First-principles data

| Compound | System | Functional | Remark | Surface segregation energy from a substitutional site in bulk Ru, solute at its most stable site on either fracture surface (negative if bound) [eV] |
|---|---|---|---|---|
| Zn-doped (10-13)[1-210] symmetric tilt GB in hcp Ru | one solute per 0.67 nm² of boundary area | r2SCAN | not checked against measurements; the host has moments that may be an artifact | -1.68 |